Crystal & Symmetry & Theory & Average electron effective mass [m_0] \\
\hline
Ca4PbTe5 & I4/mmm & r²SCAN & 0.18 \\
GaAl3P2Sb2 & P-4m2 & rev-vdW-DF2 & 0.13 \\
RbBeBr3 & Cmc21 & r²SCAN & 0.38 \\
Pb2Sn3HgS6 & Cm & r²SCAN & 0.25 \\